DFT results

| Compound | Symmetry | System | Method | Remark | Result |
|---|---|---|---|---|---|
| Sc6SiSe3S2 | C2/m, #12 | - | GGA-PBEsol | - | density of states within about 0.4 eV of the Fermi level 0.439 states/eV per atom |
| V3C | Pnma, #62 | (010) face, 16.4 Å slab | r²SCAN | - | density of states within about 0.2 eV of the Fermi level 0.840 states/eV per atom |
| Y2RuCo | Fm-3m, #225 | (110) face, 7.1 Å slab | PBEsol+SOC | - | work function 3.77 eV |
| CdGePAs | C2, #5 | - | HSE | - | calculated widest gap near the Fermi level 1.049 eV; calculated gap between filled and empty levels 1.049 eV |
| MgNb2S4 | Pnnm, #58 | (100) face, 5.7 Å slab | r²SCAN | - | electron affinity 3.70 eV |
| Ba4SrGaAl5 | P-6m2, #187 | neutral vacant aluminum site (3-fold site), 33 atoms per supercell, pure elements as reference | HSE | doubtful: it includes the strain energy of another functional's geometry | formation energy 1.04 eV |
| ordered AlP0.5As0.5 | I-42d, #122 | (110) face, 3.9 Å slab | HSE | - | calculated smallest direct gap 2.952 eV |
| Ta2Co3Sn | P63/mmc, #194 | (10-10) face, 4.3 Å slab | r²SCAN | - | work function 4.11 eV |
| ordered Hf0.125Ti0.875N | C2/m, #12 | zirconium-on-titanium substitution (site 4 of 4), 1 of 21 replaced | GGA-PBEsol | - | density of states within about 0.4 eV of the Fermi level 0.407 states/eV per atom |
| TiNiSi | P-62m, #189 | (10-10) face, 5.2 Å slab | r²SCAN | - | surface energy 2.80 J/m² |
| BaSrSiO4 | P21/m | neutral O vacancy (site 1 of 3), 28-atom cell | r²SCAN | - | calculated widest gap near the Fermi level 3.200 eV; calculated gap between filled and empty levels 3.200 eV |
| Fe3As | P63/mmc, #194 | (10-10) face, 8.7 Å slab | HSE | - | density of states within about 0.2 eV of the Fermi level 0.259 states/eV per atom; spin polarisation near the Fermi level -21.36 %; largest spin moment on one atom 3.075 μB |
| Ba2TaO4 | I4/mmm, #139 | (001) face, 19.9 Å slab | HSE | - | density of states within about 0.2 eV of the Fermi level 0.265 states/eV per atom |
| 2H-NbS2 | P63/mmc, #194 | rhodium-on-niobium substitution, 1 of 8 replaced | r2SCAN+D3(BJ) | doubtful: it includes the strain energy of another functional's geometry | substitution energy 1.82 eV |
| Sc4Pd2AuGa | R-3m, #166 | (10-10) face, 6.7 Å slab | MS1 | doubtful: it includes the strain energy of another functional's geometry | surface energy 1.46 J/m² |
| Cs2K3NaI6 | Cm, #8 | - | SOGGA | - | electron effective mass 0.33 electron masses |
| BaSrW2O8 | I-4m2, #119 | (100) face, 3.9 Å slab | GGA-PBEsol | - | surface energy 0.32 J/m² |
| PtCoGe | P3m1, #156 | (11-20) face, 6.1 Å slab | HSE12s | - | calculated band gap 0.00 eV |
| ZrGe2O6 | P-31m, #162 | (10-10) face, 12.7 Å slab | HSE | - | surface energy 1.57 J/m² |
| MgS2 | Pa-3, #205 | (001) face, 9.1 Å slab | GGA-PBEsol | - | ionization energy 5.57 eV |
| Ti2NbRh3 | P4/mmm, #123 | - | PET-MAD-S 1.6 (machine-learned potential) | - | lowest optical phonon at the zone centre (negative if imaginary) 74.42 cm⁻¹ |
| CuGePS | R3m, #160 | - | r²SCAN | - | lattice constant a 3.747 Å; lattice constant c 18.46 Å; density 4.420 g/cm³; mean distance to the nearest neighbour 2.215 Å; mean distance from Cu to its 4 nearest neighbours 2.268 Å |
| TiPt3Te8 | P-3m1, #164 | antimony-on-platinum substitution (site 1 of 2), 1 of 12 replaced | r²SCAN | - | density of states within about 0.4 eV of the Fermi level 0.432 states/eV per atom |
| Nb5SiAs2 | I4/mcm, #140 | (101) face, 11.4 Å slab | GGA-PBEsol | - | surface energy 2.05 J/m² |